Co$_2$Ti$_3$NbP$_6$O$_{24}$ [R3] by r2SCAN+U -> magnetic moment per atom 0.00 μB/atom
Ga$_2$Co$_4$Mn$_2$C [I4/mmm] by r2SCAN meta-GGA -> ε$_2$ at 3 eV excluding the intraband (Drude) term 15, ε$_2$ at 5 eV excluding the intraband (Drude) term 10